First-principles data

crystal; symmetry; case; functional; lowest ω_opt(Γ) (< 0 if imaginary) [cm^-1]
Ir2CuAl; P4mm; -; GGA-PBEsol; 104.4
HfSi2; Cmcm; lattice parameters set to NbSi2 values; HSE; 133.7
MnAlSi; I4mm; -; r²SCAN; 313.9
Hf2CrN3; Immm; -; HSE; 140.5